Formula  Space group  Case  Method  Lowest optical phonon at the zone centre (negative if imaginary) [cm⁻¹]
Mg3HgSe4  Cmmm  -  GGA-PBEsol  18.44
Cs3TaS2Se2  Fmm2  +2% biaxial strain in the (001) plane  r2SCAN meta-GGA  32.03
ZnPI  Cmcm  -  HSE06+D3(BJ)  29.35
Al4NSb3  I-42m  +1.5% uniaxial strain along [110]  MACE-MPA-0 (machine-learned potential)  64.62